C17H15NO4 in P1 ((001)-plane biaxial strain: +2%, cell clamped out of plane) was studied in rVV10 (remark: doubtful), where its conduction-band effective mass equals 4.99 m_e. Within PBEsol, PdPtCu4Zn6 in I4/mmm is found to have a lowest zone-center optical phonon frequency (negative if imaginary) of 39.98 cm^-1. TaCaBa2O6 in C2/m was studied in BLYP, where its density of states N(E) averaged over approximately EF ± 0.2 eV equals 0.947 states/eV per atom. MgGeSe3 in Pnma was studied in LAK, where its median optical transition energy equals 2.006 eV. Al6C3N2 in R-3m was studied in HSE06, where its theoretical bandgap equals 0.37 eV. Nb2SiC in P63/mmc (-1% biaxial strain in the (0001) plane) was studied in PET-OMAD-S (machine-learned potential), where its average volume per atom equals 13.6 Å³ per atom. W2NiLa2Sr2O12 in R-3m was studied in PBEsol, where its conduction-band effective mass equals 2.28 m_e. Zn5Hf3 in Pmmm was studied in PBEsol, where its average volume per atom equals 16.5 Å³ per atom. CdLaCsSe3 in Cmcm was studied in r2SCAN, where its hole eff. mass (directional harmonic avg.) equals 0.723 m_e. Within mTASK, MnBaCO3F2 in P6_3/m (ferromagnetic (0001) sheets with alternating magnetization) is found to have a maximum local spin moment of 4.686 μB. Ga2CuAuLa in P4/nmm (under biaxial strain of +0.5% in the (001) plane) was studied in OFR2, where its theoretical bandgap equals 0.00 eV. Within PET-OMat-S+D3(BJ) (machine-learned potential), C4H12Br4FeAs in F-43m (P = 1 GPa) is found to have an average volume per atom of 13.5 Å³ per atom. TiCuCaH6 in F-43m was studied in PBEsol, where its net magnetic moment μ equals 0.12 μB/atom. MoO3-II in P21/m (-0.5% biaxial strain in the (001) plane) was studied in HSE06, where its onset energy of strong light absorption (abs. coeff. 10/μm) equals 4.292 eV, its reflectance at 589 nm equals 17.41 %, its RI at 589 nm equals 2.432, its absorption index k at 589 nm equals 0.000, its RI at 193 nm equals 1.876 and its absorption index k at 193 nm equals 1.795. In the lab, unstrained MoO3 (Pnma) shows a refractive index of 2.3. Nb2La2CaO9 in I4/mmm was studied in MACE-MPA-0 (machine-learned potential), where its elastic modulus C11 equals 292.7 GPa, its elastic modulus C12 equals 55.24 GPa, its elastic modulus C13 equals 64.30 GPa, its elastic modulus C33 equals 122.8 GPa and its elastic modulus C44 equals -111.0 GPa. KCuBi2O2Se2 in P-4m2 (on the lattice of AgCuBi2O2Se2) was studied in PBEsol, where its hole eff. mass (directional harmonic avg.) equals 0.556 m_e. rock-salt NbC in Fm-3m (+1.6% biaxial strain in the (110) plane) was studied in HSE06, where its theoretical bandgap equals 0.00 eV. Measurements on unstrained NbC (NaCl type, Fm-3m) find a band gap of 0 eV (a metal, no gap). Within MACE-MPA-0 (machine-learned potential), PtRhMo2 in Cmmm is found to have a compression modulus of 286 GPa. ZnHgMg2S4 in Cm (under biaxial strain of +3% in the (010) plane) was studied in r2SCAN, where its average volume per atom equals 23.3 Å³ per atom. Within SOGGA, Ni3Pt12Co in P4/mmm is found to have a density of states N(E) averaged over approximately EF ± 0.4 eV of 1.405 states/eV per atom, an electron spin polarization in an energy window around EF of -29.92 % and a maximum local spin moment of 1.976 μB. Within SCAN+rVV10, MoFe2Ni5 in I4/mmm (remark: doubtful) is found to have a net magnetic moment μ of 0.72 μB/atom. Within PBEsol, AlGa2PAs2 in Imm2 (under biaxial strain of -1% in the (010) plane) is found to have a maximum distance from P to its first-shell neighbors of 2.379 angstrom and an out-of-plane strain normal to (010) of 0.607 %. PbCdTe2 in P3m1 was studied in GLLB-SC, where its theoretical bandgap equals 1.62 eV. AlGa2B2P5 in R3m was studied in r2SCAN, where its conduction-band effective mass equals 0.41 m_e.